Calculated properties

GGA-PBEsol run on Mn6CO2 (space group P-31m), at 10 GPa finished: C13 = 165.1 GPa, C33 = 303.4 GPa, C44 = 111.9 GPa, largest atomic spin magnetic moment = 1.955 Bohr magnetons, ν_VRH = 0.323, longitudinal acoustic velocity (polycrystalline average) = 6.509 km s⁻¹
GGA-PBEsol run on BeHgZn2S4 (space group R3m) finished: C13 = 50.42 GPa, C33 = 157.3 GPa, C44 = 28.35 GPa, ν_VRH = 0.320, longitudinal acoustic velocity (polycrystalline average) = 4.793 km s⁻¹, isotropic aggregate VS = 2.467 km s⁻¹